DFT results

- BaCa2Ta2O8 (#160): SevenNet-0 (machine-learned potential) (remark: doubtful: the cell and its end members may not have kept one structure) formation energy referenced to the R-3m phases of Ba3Ta2O8 and Ca3Ta2O8 61.26 meV per atom